Computed values

BaSrSi (F-43m), (110) surface, 13.6 Å film / r²SCAN+SOC / electron affinity χ: 2.5 eV
Hf2Te3 (P21/m), (100) surface, 13.9 Å film / DFT-HSE06 (remark: doubtful) / electron affinity χ: 4.2 eV
LaOH (F-43m), (110) surface, 7.9 Å film / DFT-PBEsol / electron affinity χ: 1.2 eV
Ba2PN3 (Cmcm), (110) surface, 10.9 Å film / DFT-PBEsol / electron affinity χ: 1.5 eV